With r2SCAN, we obtain for selenium-site phosphorus (P_Se) (next to 1 Rh and 2 Sb) in a sheet of RhSbSe₄ (1 in 24) a lattice parameter a of 3.752 Å, a unit-cell parameter b of 6.474 Å, a thickness between the outermost atoms of 3.063 Å, a ⟨dNN⟩ (dopant site, 3-fold coordination) of 2.472 Å and a ΔA_atom/A_atom of 0.277 %.

Calculations on iridium-site palladium (Pd_Ir) (next to 12 Ir) in Ir₃Co [P6̄m2] (1 in 27) with r2SCAN yield a lattice parameter a of 2.698 Å, a c of 8.606 Å, a ⟨dNN⟩ (dopant site, 12-fold coordination) of 2.737 Å and an atomic volume change ΔΩ/Ω0 of 0.118 %.